{"compound": "α-quartz SiO2", "space_group": "P3221", "system": "Ga at the Si position paired with an interstitial H atom (Ga_{Si}–H_{i}), net spin moment: 1 μB for charge -1, 0 μB for charge -2, metastable defect configuration for charge -2", "method": "HSE06 + one-dimensional multiphonon theory", "remark": "it has rearranged away from the named sites; one charge is never the lowest (negative U); the pair isn't bound at some charges; the repulsion is overstated; such values missed their lab check badly, and real capture can be far faster", "electron trapping cross-section at room temperature, direct multiphonon mechanism, trap charge -1 before capture [cm²]": 3e-20, "electron trapping cross-section at 150 K, direct multiphonon mechanism, trap charge -1 before capture [cm²]": 3e-23, "electron trapping cross-section at 450 K, direct multiphonon mechanism, trap charge -1 before capture [cm²]": 6.2e-19, "electron capture coefficient Cn at room temperature by direct multiphonon capture, initial charge state -1 [cm³/s]": 5e-13, "Ea of the electron capture cross section around 300 K, defect initially in charge state -1 [eV]": 0.21}
{"compound": "reduced-density amorphous InGaZnO4 (ρ = 5.53 g cm⁻³)", "system": "In atom (bonded to 5 O at 2.06 to 2.43 Å), quenched, defect-free, sample ID 6", "method": "r2SCAN with semicore states", "remark": "such values missed their lab check, which had only other elements; a learned potential made the glass", "¹¹⁵In quadrupolar coupling constant C_Q [MHz]": -277}